formula	case	functional	remark	ΔΔE_ads vs. clean surface (positive = weaker binding) [eV]
SiH$_3$SiH$_2$SiH$_2$ on Si-terminated Mo$_3$Si(110) with 3.7 preadsorbed PF$_3$ per nm²	in-plane cell area 1.35 nm²	rev-vdW-DF2	this method missed its lab check on clean surfaces; an adsorbate has partly split	0.64
SiH3N(CH3)2 adsorbed on Ni-terminated δ-Ni2Si(100) (axes b < a < c) precovered with 2.9 CH2CHCH2 per nm²	1.05 nm² cell	r2SCAN+rVV10//rev-vdW-DF2	the same calculation in rev-vdW-DF2 missed its lab check on clean surfaces; the layer rearranges into a higher form than its reference, and a lower one may exist; it may split as it lands; an adsorbed state may be short-lived	0.92
RhF$_6$ adsorbed on the Rh-precovered (15.8 nm⁻²), Al/Rh-terminated (110) surface of RhAl	in-plane cell area 1.01 nm²	RPBE//rev-vdW-DF2	the same calculation in rev-vdW-DF2 missed its lab check on clean surfaces; the surface itself rearranges; the program warned about an electronic state; an adsorbed state may be short-lived; it may split as it lands; the clean surface was searched harder than the layer	1.16
C2H5 adsorbed on Mo(110) precovered with 2.3 (EtCp) per nm²	1.75 nm² cell	r2SCAN+rVV10//rev-vdW-DF2	the same calculation in rev-vdW-DF2 missed its lab check on clean surfaces; the clean surface's cell may differ in width	0.54
MoH2Cp2 adsorbed on Si-terminated tetragonal MoSi2(112) precovered with 4.8 CH3 per nm²	in-plane cell area 1.65 nm²	rev-vdW-DF2	this method missed its lab check on clean surfaces; an adsorbed state may be short-lived; it binds differently on the clean surface	0.90
CH$_3$ coadsorbed with acac on Ru(0001) (acac preadsorbed at 2.5 nm⁻²)	1.59 nm² cell, acac: acetylacetonate	rev-vdW-DF2	this method missed its lab check on clean surfaces; the clean surface's cell may differ in width	0.03
Rh(CH$_2$CHCH$_2$)$_3$* on H-precovered Rh(211), 11.2 H nm⁻²	in-plane cell area 1.78 nm²	RPBE//rev-vdW-DF2	the same calculation in rev-vdW-DF2 missed its lab check on clean surfaces; an adsorbed state may be short-lived; it may split as it lands	1.95
CH$_2$CH$_2$OH adsorbed on Ir(111) precovered with hexafluoroacetylacetonate at 1.9 per nm²	1.61 nm² cell, hfac: hexafluoroacetylacetonate	r2SCAN+rVV10//rev-vdW-DF2	the same calculation in rev-vdW-DF2 missed its lab check on clean surfaces; the clean surface's cell may differ in width	-0.28
Al(CH$_3$)$_3$(ads) on (Al,Sc)-terminated Al$_3$Sc(111) with N(CH$_3$)$_2$(ads) already present at 4.3 nm⁻²	in-plane cell area 1.16 nm²	rev-vdW-DF2	this method missed its lab check on clean surfaces; the surface itself rearranges; it binds differently on the clean surface	0.20
Al(CH$_3$)$_2$(ads) on (Al,Co)-terminated CoAl(110) with CH$_2$CHCH$_2$(ads) already present at 3.3 nm⁻²	in-plane cell area 0.91 nm²	RPBE//rev-vdW-DF2	the same calculation in rev-vdW-DF2 missed its lab check on clean surfaces; an adsorbed state may be short-lived	0.42
SiH3CH3 adsorbed on Si-terminated NbSi2(10-12) precovered with 5.2 I per nm²	1.53 nm² cell	RPBE//rev-vdW-DF2	the same calculation in rev-vdW-DF2 missed its lab check on clean surfaces; the surface itself rearranges; an adsorbed state may be short-lived; it binds differently on the clean surface	0.35
Cu(Me-amd) adsorbed on Al-terminated θ-CuAl2(001) precovered with 6.2 C2H5 per nm²	1.46 nm² cell, Me-amd: N,N'-dimethylacetamidinate	RPBE//rev-vdW-DF2	the same calculation in rev-vdW-DF2 missed its lab check on clean surfaces; the surface itself rearranges; the layer rearranges into a higher form than its reference, and a lower one may exist; an adsorbed state may be short-lived; the layer has a lower arrangement that the search missed	3.55
AlH(CH$_3$)$_2$(ads) on (Al,Ir)-terminated IrAl(110) with PF$_3$(ads) already present at 2.9 nm⁻²	in-plane cell area 1.02 nm²	RPBE//rev-vdW-DF2	the same calculation in rev-vdW-DF2 missed its lab check on clean surfaces; a bond is so stretched that an adsorbate may be little more than its pieces; it may split as it lands	0.58
IrCl(CO)3 adsorbed on Si-terminated IrSi(011) (axes b < a < c) precovered with 7.6 CH3 per nm²	in-plane cell area 1.57 nm²	RPBE//rev-vdW-DF2	the same calculation in rev-vdW-DF2 missed its lab check on clean surfaces; an adsorbed state may be short-lived; it may split as it lands; it binds differently on the clean surface	1.82
Co(acac)2 adsorbed on Si-terminated CoSi2(111) precovered with 5.4 Cl per nm²	1.49 nm² cell, acac: acetylacetonate	optB88-vdW//rev-vdW-DF2	the same calculation in rev-vdW-DF2 missed its lab check on clean surfaces; it binds differently on the clean surface	-0.88
SiH$_2$I$_2$ on Cp-covered CoSi(100) (mixed Co/Si termination, initially 1.9 Cp ligands per nm²)	in-plane cell area 1.56 nm²	r2SCAN+rVV10//rev-vdW-DF2	the same calculation in rev-vdW-DF2 missed its lab check on clean surfaces; it may split as it lands; an adsorbate has partly split; an adsorbed state may be short-lived; the slab's lower magnetic state isn't used; the clean surface's cell may differ in width	0.02
SiH3SiHSiH3 adsorbed on Ni/Si-terminated NiSi(111) precovered with 1.9 Me-amd per nm²	1.54 nm² cell, Me-amd: N,N'-dimethylacetamidinate	RPBE//rev-vdW-DF2	the same calculation in rev-vdW-DF2 missed its lab check on clean surfaces; the layer rearranges into a higher form than its reference, and a lower one may exist; the search may have missed a lower arrangement of the layer; the clean surface's cell may differ in width	0.30
Al(C2H5)3 adsorbed on Al/Ni-terminated NiAl(110) precovered with 3.0 Me-amd per nm²	1.64 nm² cell, Me-amd: N,N'-dimethylacetamidinate	optB88-vdW//rev-vdW-DF2	the same calculation in rev-vdW-DF2 missed its lab check on clean surfaces; the clean surface's cell may differ in width; it binds differently on the clean surface	0.46
Pt(CH3)3Cp adsorbed on Si-terminated PtSi(011) (axes b < a < c) precovered with 3.8 N(CH3)2 per nm²	in-plane cell area 1.58 nm²	r2SCAN+rVV10//rev-vdW-DF2	the same calculation in rev-vdW-DF2 missed its lab check on clean surfaces; it binds differently on the clean surface	0.46
SiH$_3$Cl adsorbed on the Si-terminated (011) surface of MnP-type RhSi (axes b < a < c) with 15.2 F per nm² adsorbed beforehand	in-plane cell area 1.58 nm²	rev-vdW-DF2	this method missed its lab check on clean surfaces; the surface itself rearranges; the layer rearranges into a lower form than its reference; an adsorbed state may be short-lived; the layer has a lower arrangement that the search missed; may include a further rebuilding of the surface; the layer is metastable; the clean surface was searched harder than the layer; it binds differently on the clean surface	0.35
C$_6$H$_6$ adsorbed on Ru/Si-terminated CsCl-type RuSi(110) precovered with 14.4 Si per nm²	in-plane cell area 0.97 nm²	rev-vdW-DF2	this method missed its lab check on clean surfaces; it binds differently on the clean surface	0.21
WOCl$_4$ on the Si-terminated (112) surface of tetragonal WSi$_2$ bearing 3.2 N(CH$_3$)$_2$ species per nm²	in-plane cell area 1.24 nm²	r2SCAN+rVV10//rev-vdW-DF2	the same calculation in rev-vdW-DF2 missed its lab check on clean surfaces; an adsorbed state may be short-lived	0.11